First-principles data

- Bi4Te5S in Cm: HSE06 with spin-orbit coupling calculated energy gap 0.00 eV
- Cu2ZnSiTe2Se2 in C2: HSE06 calculated energy gap 1.58 eV
- CaMg2Bi2 in P-3m1: HSE06 calculated energy gap 1.07 eV
- InSn2Br5 in I4/mcm: HSE06 calculated energy gap 2.80 eV
- MnTi15S32 in R-3m: r2SCANh calculated energy gap 0.29 eV
- chalcopyrite copper gallium ditelluride in I-42d: r2SCANh calculated energy gap 1.34 eV [expt.: band gap = 1.23 eV (chalcopyrite)]
- Sc4Nb4(PO4)8(SO4)3(SeO4) in P1: r2SCANh calculated energy gap 3.95 eV
- CaB2C6 in Cccm: r2SCAN calculated energy gap 0.00 eV